DFT results

Q: What does DFT (r2SCAN) give for the A15 Mo3Sn (100) surface (space group #223) (terminated by a half layer of Mo, with Mo2Sn beneath)?
A: The out-of-plane displacement of outer molybdenum atoms (positive away from the slab centre) is -0.35 Å.